Calculated properties

compound  symmetry  theory  formation energy [eV per atom]
Cs2AgSrF6  I4/mmm, #139  DFT (r2SCAN)  -2.84